1. ordered W0.25Mo0.75Fe2 (P3m1, trigonal): r²SCAN+rVV10 N(E) within ~0.4 eV of E_F 0.788 states/eV per atom, spin polarization near the Fermi level -6.28 %, maximum spin magnetic moment on a single atom 2.736 μ_B
2. Pt2Si (P31m, trigonal), substitutional Cr impurity at the Pt site (Cr_{Pt}) (4-fold site), 1 out of 18: DFT-PBEsol energy of substitution 1.35 eV
3. Lu2Au2In (P4/mbm, tetragonal), substitutional Cd impurity at the Au site (Cd_{Au}), 1 out of 12: DFT-PBEsol N(E) within ~0.4 eV of E_F 0.519 states/eV per atom
4. Mg3Pd2Ag3 (P-62m, hexagonal), (10-10) facet, d_slab = 18.8 Å: DFT-r2SCAN N(E) within ~0.2 eV of E_F 0.317 states/eV per atom
5. NiPtO3 (R-3): DFT-r2SCAN (remark: not the ground state) lattice parameter along the a axis 5.152 Å, unit-cell edge length c 13.70 Å
6. Hf3Ti7Ga3Sb3 (P-62m, hexagonal), substitutional In impurity at the Sb site (In_{Sb}), 1 out of 6: vdW-DF3-opt1 energy of substitution 1.26 eV
7. Cu2ZrS3 (C2/m), (100) surface, 9.1 Å film: DFT-PBEsol calculated band gap 0.69 eV
8. Cu2PtC6N8H6 (P-3m1, trigonal): HSE06+D3(BJ) calculated largest E_g near the Fermi energy 3.839 eV, calculated highest occupied to lowest unoccupied eigenvalue gap 3.839 eV
9. Ca3Au6Si5Ge (Fmm2): PET-OMat-S (machine-learned potential) polycrystalline shear wave velocity 1.710 km/s, Debye characteristic temperature from elastic data 212.5 K
10. ZrTi2Sn2Se10 (C2/m, monoclinic): r²SCAN+D3(BJ) formation enthalpy -0.98 eV per atom
11. MgLa3AlS7 (P63, hexagonal): r²SCAN+rVV10 calculated largest E_g near the Fermi energy 2.707 eV, calculated highest occupied to lowest unoccupied eigenvalue gap 2.707 eV
12. CdGaNO (Pca21, orthorhombic), substitutional In impurity at the Ga site (In_{Ga}), 1 out of 8: DFT-r2SCAN lattice parameter along the a axis 5.854 Å, unit cell dimension b 6.943 Å, unit-cell edge length c 5.402 Å, mean dopant-site bond length (CN = 4) 2.110 Å, relative variation of the volume per atom 2.260 %
13. Ta4WRu (P4/mmm, tetragonal): DFT-PBEsol N(E) within ~0.2 eV of E_F 0.503 states/eV per atom, isotropic shear modulus μ (Hill approximation) 87.22 GPa, Hill Young's modulus E_H 234.3 GPa, single-crystal elastic constant C11 367.2 GPa, single-crystal elastic constant C12 218.0 GPa, single-crystal elastic constant C13 178.5 GPa
14. RbK2SbBr6 (R3, rhombohedral), neutral vacancy on the K sublattice (V_{K}) (site 1 of 2), 40 atoms per supercell, pure elements as reference: r²SCAN+D3(BJ) defect formation energy 4.51 eV
15. rhombohedral LaCuO3: SCAN+rVV10 N(E) within ~0.4 eV of E_F 0.243 states/eV per atom
16. Ti2Ta, thin film exposing the (10-11) face, around 9 angstroms thick, outermost titanium swapped out for hafnium: DFT-PBEsol mean NN distance 2.728 Å, thickness d from the bottommost to the topmost atom 7.326 Å, distance from a substituent to the closest unsubstituted atom of the slab 2.759 Å
17. La2AsSe (Pmmn), neutral La vacancy (next to 2 As and 4 Se), 32-atom cell, from the pure elements: DFT (LDA) (remark: doubtful: it includes the strain energy of another functional's geometry) defect formation energy 3.55 eV
18. A15 Nb3Ge (Pm-3n): MS-PBEl N(E) within ~0.4 eV of E_F 1.076 states/eV per atom
19. Ti5NbC3N3 (P3m1, trigonal), neutral vacancy on the N sublattice (V_{N}) (site 2 of 3), periodic cell with 48 atoms: DFT-HSE06 N(E) within ~0.4 eV of E_F 0.261 states/eV per atom
20. Ir2Ni8Zn (C2/m): DFT-PBEsol atomic volume 11.3 Å^3/atom
21. CoPt4 (I4/mmm, tetragonal), neutral Pt-on-Co antisite (Pt_{Co}), periodic cell with 25 atoms: DFT-HSE06 N(E) within ~0.4 eV of E_F 0.623 states/eV per atom, spin polarization near the Fermi level -23.92 %, maximum spin magnetic moment on a single atom 2.413 μ_B
22. Ag2AsSe3 (Imm2, orthorhombic), (010) facet, d_slab = 18.0 Å: DFT-r2SCAN mean NN distance 2.473 Å, slab thickness between the outermost nuclei 16.04 Å, minimum nearest-neighbour distance 2.337 Å
23. TaSnSSe3 (P3m1, trigonal), substitutional Bi impurity at the S site (Bi_{S}), 1 out of 4: HSE06+D3(BJ) N(E) within ~0.4 eV of E_F 0.228 states/eV per atom
24. RbMoPO5Cl (P4/nmm, tetragonal), (100) facet, d_slab = 12.9 Å: DFT-PBEsol IP 5.04 eV
25. MnPdTe4 (C2/m, monoclinic): MACE-MPA-0 (machine-learned potential) bulk elastic modulus 41 GPa
26. Ba2Ti5O9 (P4/mmm, tetragonal), substitutional La impurity at the Ba site (La_{Ba}), 1 out of 4: DFT-PBEsol N(E) within ~0.4 eV of E_F 0.314 states/eV per atom
27. SrAu3Si2 (C2/m, monoclinic): DFT-PBEsol lowest optical phonon frequency at Γ (imaginary shown as negative) 40.80 cm^-1
28. Ir2CoPtGe4Si4 (P2/m, monoclinic): mBEEF atomic volume 15.4 Å^3/atom
29. Sc2Ni3Si (P63/mmc, hexagonal), neutral vacancy on the Sc sublattice (V_{Sc}), 36 atoms per supercell, pure elements as reference: DFT-r2SCAN defect formation energy 2.12 eV
30. NaTl3Br4 (Cmmm, orthorhombic), substitutional Te impurity at the Br site (Te_{Br}) (next to 2 Na and 4 Tl), 25% Te doping: DFT-r2SCAN (remark: doubtful) M_tot per cell 0.334 μ_B, maximum spin magnetic moment on a single atom 0.177 μ_B
31. Zn2ZrTi3O10 (Cm, monoclinic): DFT-HSE06 hole effective mass (harmonic mean over directions) 2.780 m_0
32. Sr3TaTi2O9 (P-3m1, trigonal), neutral Ta-on-Ti antisite (Ta_{Ti}), 45 atoms per supercell, pure elements as reference: DFT-HSE06 (remark: doubtful: it includes the strain energy of another functional's geometry) defect formation energy 1.81 eV